DFT results

| Compound | Space group | Method | Result |
|---|---|---|---|
| VW | Cmmm, no. 65 | MS-B86bl | formation energy from the elements -0.1 eV/atom |
| CrPd$_2$Zn$_6$ | C2/m, no. 12 | r²SCAN | density of states N(E) averaged over approximately E$_F$ ± 0.2 eV 0.324 states/eV per atom; spin polarization around the Fermi energy 13.15 %; maximum atom-resolved spin moment 3.721 μB |